Calculated properties

1. hydroxylated (101) surface of α-cristobalite SiO2 with 4.9 single silanol groups nm⁻², etch step (*O)2SiF2 + H(g) → (*O)SiHF2 + *O• (H• breaking the Si-O back bond, from the Si side; once the site has reacted with 1 HF), 1.63 nm² slab cell: r2SCAN+rVV10 r(Si-H) at the TS, bond formed 1.51 Å, Si-O separation at the saddle point (bond broken in the reaction) 1.86 Å, lower bound on the imaginary frequency of the first-order saddle point 456 cm⁻¹
2. (0001) surface of β-Si3N4 with 6.0 NH2 nm⁻² and 6.0 NH nm⁻², etch step (*N)2(*NH)SiF + H2(g) → (*N)2SiHF···*NH2 (H2 adding across the Si-N back bond (to *NH)), 1.50 nm² slab cell: r2SCAN+rVV10 r(Si-H) at the TS, bond formed 1.87 Å, r(N-H) at the TS, bond formed 1.19 Å, H-H distance at the transition state, a bond that the reaction breaks 1.11 Å, lower bound on the imaginary frequency of the first-order saddle point 1197 cm⁻¹
3. amorphous MoO3 with 4.1 OH per nm² (a model of molybdenum's native oxide), reaction C3H9Si* + H2 → C3H10Si + H* at a full inhibitor layer of (dimethylamino)trimethylsilane (bound by SiMe3(NMe2) + H* → SiC3H9* + C2H7N; 2.7 per nm²), 1.46 nm² cell: r2SCAN+rVV10 (remark: one patch of a glass that a learned potential made) d_TS(Si–H) of the bond formed in the reaction 1.79 Å, d_TS(H–O) of the bond formed in the reaction 1.09 Å, H-H distance at the transition state, for a bond that the reaction breaks 1.16 Å, d_TS(Si–O) of the bond cleaved in the reaction 1.97 Å, lower limit on the imaginary-mode wavenumber at the TS 624 cm⁻¹
4. a-TiO2 (4.1 OH/nm²), reaction C3H9Si* + H2 → C3H10Si + H* at a full inhibitor layer of (dimethylamino)trimethylsilane (bound by SiMe3(NMe2) + H* → SiC3H9* + C2H7N; 3.4 per nm²), in-plane cell area 1.46 nm²: r2SCAN+rVV10 (remark: one patch of a glass that a learned potential made) d_TS(Si–H) of the bond formed in the reaction 1.83 Å, d_TS(H–O) of the bond formed in the reaction 1.71 Å, H-H distance at the transition state, for a bond that the reaction breaks 0.79 Å, d_TS(Si–O) of the bond cleaved in the reaction 2.46 Å, lower limit on the imaginary-mode wavenumber at the TS 271 cm⁻¹